Task: estimate the r2SCAN result for a Σ3(112) grain boundary in Ir with P in hole 2.
Answer: excess volume per unit area 0.786 Å and RA 0.681 fΩ m²